Simulation summary

Q: What does rev-vdW-DF2 give for the surface reaction RuO(OH)_ads → RuO2_ads + H_ads on single-crystal Ru(10-11) (remark: this method missed its lab check)?
A: The transition-state energy relative to the adsorbed reactant is 0.92 eV.

Q: What does rev-vdW-DF2 give for Mo(CH3C(O)CC(CH3)O)(acac)(ads) → Mo(acac)(ads) + CH3C(O)CC(CH3)O(ads) on Mo(110) (acac: acetylacetonate) (remark: this method missed its lab check; the barrier may be too low, as DFT didn't follow the whole path; the barrier may be far too high, as the path may not begin at the reactant's lowest pose; DFT didn't follow the whole path)?
A: The transition-state energy relative to the adsorbed reactant is 1.70 eV.